[DFT (r2SCAN)] W_Ni substitutional defect at the (011) twin boundary of MnP-type NiSi, 1.51 solute atoms per nm² (remark: not checked against measurements): segregation energy relative to the equivalent site in bulk NiSi (negative if bound), most stable site = -0.16 eV